Calculated properties

compound, space group, functional, density [g/cm³], cohesive energy [eV/atom]
HfIBr2, "Pmmn, no. 59", r2SCAN+rVV10, 5.81, 4.09